Simulation summary

* monoclinic C14H19NO4 (space group P2_1): r2SCAN+rVV10 nearest neighbours (H–O) 0.98 Å, nearest neighbours (H–N) 1.01 Å, nearest neighbours (C–H) 1.08 Å, nearest neighbours (C–O) 1.22 Å, nearest neighbours (C–C) 1.39 Å
* hexagonal CaMg15 (space group P-6m2): r2SCAN nearest neighbours (Mg–Mg) 3.15 Å, nearest neighbours (Ca–Mg) 3.24 Å
* Hf3NiPdAuAl3 (space group P-6): r2SCAN nearest neighbours (Ni–Al) 2.47 Å, nearest neighbours (Au–Al) 2.70 Å, nearest neighbours (Pd–Al) 2.71 Å, nearest neighbours (Hf–Ni) 2.75 Å
* trigonal LaAl3Br12 (space group P3_121): r2SCAN+rVV10 nearest neighbours (Al–Br) 2.26 Å, nearest neighbours (La–Br) 3.00 Å
* orthorhombic YNbN2 (space group Pnma): r2SCAN nearest neighbours (Nb–N) 2.05 Å, nearest neighbours (Y–N) 2.43 Å
* monoclinic Li2Tl2NpTe4 (space group C2/m): r2SCAN+rVV10 nearest neighbours (Li–Te) 2.74 Å, nearest neighbours (Np–Te) 3.07 Å, nearest neighbours (Tl–Te) 3.46 Å
* tetragonal DyNi2Si2 (space group I4/mmm): r2SCAN nearest neighbours (Ni–Si) 2.29 Å, nearest neighbours (Dy–Si) 3.04 Å
* Co2ZnGa (space group P4/mmm): r2SCAN nearest neighbours (Co–Ga) 2.47 Å, nearest neighbours (Co–Zn) 2.50 Å